Calculated properties

Compound & Symmetry & Case & Functional & Result \\
\hline
vacancy-ordered double perovskite cesium hexabromotellurate & Fm-3m, No. 225 & - & DFT-HSE06 & electron band mass 0.48 m_0 \\
Zr5Si4 & R-3m, No. 166 & (0001) in-plane biaxial strain of +2.25% & SG4 & cell volume per atom 19.7 A^3/atom \\